According to r2SCAN+rVV10 with independent particles and HSE06's gap, where absorption reaches 1 per μm, GaAl7Te12 (gallium aluminum telluride) [Pm] (remark: by direct transitions alone, 0.32 eV above the indirect gap) has a photon energy at which absorption reaches 1 per μm of 1.69 eV.

At the an independent-particle absorption spectrum (r2SCAN+rVV10, shifted to HSE06's gap) level, BaGa4Te7 (barium gallium telluride) [Pmn21] shows a photon energy at which absorption reaches 1 per μm of 1.91 eV, a long-wave birefringence by independent particles of 0.179, a spread of the onset of absorption between polarisations of 0.33 eV, a long-wave refractive index by independent particles of 2.94, an electronic permittivity by independent particles of 8.65 and a limiting solar efficiency of a film 50 nm thick of 11.2 %.